According to PBEsol ΔSCF on r2SCAN+rVV10 geometries, a surface Zr atom (bonded to 6 O, and to 2 O of the adsorbate; 1.1 Å below the adsorbate-free surface's top heavy atom) beside reacted acetylacetone (enol) (split into C5H7O2 (on Zr) and H (on O)) on hydroxyl-covered monoclinic ZrO2(-111) with a bridging OH density of 4.5 × 10¹⁴ cm⁻² (at a coverage of 0.75/nm²) (remark: its lab check passed, but had no case like this; other products may be lower; less sure for a transition metal in a compound) has a Zr 3d5/2 CLS relative to the substrate component of 0.42 eV.

At the r2SCAN+rVV10//rev-vdW-DF2 level, the reaction MoH2Cp2* → MoH2(cyclo[CCHCHCHCH])(Cp)* + H* on Mo(110) precovered with 4.6 NH per nm² (1.75 nm² cell) (remark: the same calculation in rev-vdW-DF2 missed its lab check on clean surfaces' barriers) shows an E_TS − E_IS, with the adsorbed reactant as initial state of 1.19 eV and a transition-state energy relative to the gas-phase reactant of -3.01 eV.

According to r²SCAN, an In atom (neighbours O at 2.04, 2.14, 2.17 and 2.51 Å; H at 1.72 Å; nearest metal Zn at 3.09 Å; 1.72 Å from the defect) at an O vacancy holding one H (charge -1; as H on metal; the missing O was bonded to 2 In and 1 Zn; nearest metals In at 1.9 Å, Zn at 2.2 Å, In at 2.2 Å, Ga at 3.3 Å and Ga at 3.6 Å) in InGaZnO4 in the amorphous phase (remark: not checked against measurements; a learned potential made the glass; it may ionize in a larger cell; metals trap two of the electrons, and in HSE06 such forms are almost never as stable as charge +1; includes a lasting rearrangement of the glass; without the cell's charged background, about 0.2 eV higher per unit of positive charge; with the core hole its sign may differ) has an In 1s binding energy shift in the initial-state approximation, relative to the In mean in the pristine film of -0.01 eV and a change in the atom's initial-state In 1s binding energy on introducing the defect of 0.23 eV.

At the PBEsol level, a single Cu adatom on the Ru_0.75Ti_0.25 top layer of Ru(0001) (remark: the same calculation in r2SCAN+rVV10 missed its lab check on metal adatoms; the added element's arrangement is assumed) shows an E_ad, free-atom reference (negative for exothermic adsorption) of -3.828 eV.

According to HSE06, a F dopant on an O site paired with a Mg dopant on an Al site in alpha-aluminium oxide (ground-state structure at each charge state q) (remark: the supercell may bias an open shell's anisotropy; not checked against measurements) has a (+1/0) charge transition level above the VBM at -1.5% hydrostatic volume change of 0.274 eV, a (+1/0) charge transition level above the VBM at +1.5% hydrostatic volume change of 0.327 eV, a (+1/0) charge transition level above the VBM at -2% biaxial strain in the (001) plane of 0.173 eV, a (+1/0) charge transition level above the VBM at +2% biaxial strain in the (001) plane of 0.238 eV, a CTL (+1/0) from the valence band edge at -1% strain, [100] uniaxial loading, most favourable orientation of 0.281 eV and a CTL (+1/0) from the valence band edge at +1% strain, [100] uniaxial loading, most favourable orientation of 0.282 eV.

According to r2SCAN+rVV10, the reaction Si-C + H2 → Si-H + H-C of one molecule with one Si-C bond in amorphous SiBCN containing 8 atomic percent hydrogen (modeled as Si28B24N54C8H10) (at one 1.82 Å bond picked for a low transition state, with the attacked Si bonded to 3 N and 1 C, and the leaving C to 1 B and 2 Si at angles of 106° and 133° to the bond, with the molecule beside it, before it reacts) (remark: the glass is a bond-switching model; other bonds change too) has a q_Bader(attacked Si) of 3.04 e, a partial charge (Bader) on the leaving C of -2.58 e, a net atomic charge of the molecule's attacking H from Bader analysis of -0.02 e and a Bader charge on the transferred H atom of 0.01 e.

According to r2SCAN+rVV10, a surface Ir atom (bonded to H and 9 Ir, and to Si of the adsorbate; 1.1 Å below the adsorbate-free surface's top heavy atom) beside reacted SiH2 (split into SiH (on Ir and O) and H (on Ir)) on Ir(111) slab with a p(2×2) array of O adatoms in threefold fcc positions (¼ monolayer) (at a coverage of 0.98/nm²) (remark: other products may be lower) has an Ir-H bond distance of 1.61 Å, a length of the shortest iridium–iridium bond of 2.71 Å, a longest Ir-Ir bond distance of 2.79 Å and a r(Ir_surf–Si_ads) of 2.42 Å.

At the r2SCAN+rVV10//rev-vdW-DF2 level, the bond scission of adsorbed SiCl2N(CH3)2 that gives N(CH3)2* and SiCl2* on Si-terminated MoSi2(112) with the tetragonal crystal structure (remark: not checked against measurements) shows a ΔE_r (each adsorbed species calculated separately) of 0.27 eV.